crystal; space group; case; theory; remark; result
wurtzite AlN; #186; hydrogen interstitial defect paired with interstitial nitrogen; PBE0; -; "binding energy Eb (H_i^• + N_i^• ⇌ (H_i-N_i)^••, positive means attraction) -0.28 eV; binding energy Eb (H_i^• + N_i^× ⇌ (H_i-N_i)^•, positive means attraction) 1.54 eV; binding energy Eb (H_i^• + N_i′ ⇌ (H_i-N_i)^×, positive means attraction) 2.35 eV; binding energy Eb (H_i′ + N_i′ ⇌ (H_i-N_i)′′, positive means attraction) -0.02 eV"
B2 ScRu; Pm-3m; (110) surface, ending in ScRu over ScRu; DFT (r2SCAN); -; surface formation energy 2.04 J m⁻²
B1 PrAs; -; dilute-limit Hf incorporation; r2SCAN+rVV10; "it replaces Pr; with a chemical potential of -3.55 eV for the replaced atom"; solution energy E_sol (elemental solute reference) -2.09 eV
RhS2; Pa-3; -; DFT (r2SCAN); -; net magnetic moment μ 0.00 Bohr magnetons per atom
SrAgTeF; P4/nmm; (101) surface, ending in Te over AgF, from the bulk band edges; hybrid DFT (HSE06); -; valence band maximum below the vacuum level 5.47 eV
ordered Hf0.25Zr0.75O2; #121; niobium substitutional on zirconium, 4d position, fractional coordinates 0, 0.5, 0.25; r2SCAN with HSE06 band edges; -; "no-phonon line energy for hole trapping by the defect in charge state 0 4.06 eV; Franck-Condon shift dFC for capture of a hole by a center of charge 0 0.95 eV; mean phonon energy of the q → q + 1 hole-capture transition with q = 0 68 meV; Huang–Rhys factor S (lower bound, hole capture, q = 0) 14.1; classical hole capture barrier from the configuration coordinate diagram (initial charge 0) 2.53 eV; emission maximum assuming radiative hole capture by a center of charge 0 3.11 eV"
anti-Ruddlesden–Popper Ba4As2O (101) surface; -; outermost layer a half-occupied layer of BaO, subsurface Ba; r2SCAN+rVV10; -; surface formation energy 0.58 J m⁻²
tetragonal LaOF; -; neutral vacancy on the fluorine sublattice, at the F-rich extreme; DFT (r2SCAN); -; "unrelaxed formation energy E_f 6.71 eV; change in total magnetization 1 Bohr magnetons"
Sr2GaAsSe5 (010) surface; #36; outermost layer a half-occupied layer of Se, subsurface Se, from the bulk band edges; hybrid DFT (HSE06); -; valence band maximum below the vacuum level 5.97 eV
Ca4(CN2)N2; #62; interstitial nitrogen; hybrid DFT (HSE06); -; "(+/2+) thermodynamic transition level above the valence band edge 0.01 eV; (+/2+) thermodynamic transition level below the conduction band edge 2.78 eV; (0/+) thermodynamic transition level above the valence band edge 1.05 eV; (0/+) thermodynamic transition level below the conduction band edge 1.74 eV; (−/0) thermodynamic transition level above the valence band edge 1.84 eV; (−/0) thermodynamic transition level below the conduction band edge 0.95 eV"
Sc3NiAl3Ge2 (10-10) surface; #189; outermost layer Sc, subsurface Ge; DFT (r2SCAN); -; surface formation energy 1.25 J m⁻²
HgGa4P4Se; #160; silicon substitutional on gallium, crystallographic site 3a located at 0, 0, 0.8; hybrid DFT (HSE06); -; "(0/+) thermodynamic transition level above the valence band edge 1.63 eV; (0/+) thermodynamic transition level below the conduction band edge 0.00 eV"
MgCN2; #166; sulfur substitutional on nitrogen; r2SCAN with HSE06 band edges; -; "number of unpaired electrons in the +1 charge state 0.00; number of unpaired electrons in the 0 charge state 1; number of unpaired electrons in the -1 charge state 0.00; number of unpaired electrons in the -2 charge state 1; number of unpaired electrons in the -3 charge state 0.00"
ordered CdTe0.75Se0.25; #215; neutral vacancy on the tellurium sublattice, at the Te-rich extreme; r2SCAN+rVV10; -; "unrelaxed formation energy E_f 3.61 eV; change in total magnetization 0.0 Bohr magnetons"
P2TeS6; #146; hydrogen interstitial defect; DD-RSH-CAM; -; "(−/+) thermodynamic transition level above the valence band edge 1.26 eV; (−/+) thermodynamic transition level below the conduction band edge 0.94 eV"
Ba4Zn3Al (011) surface; #25; outermost layer 2 Ba, subsurface ZnAl; DFT (r2SCAN); -; vacuum work function 1.92 eV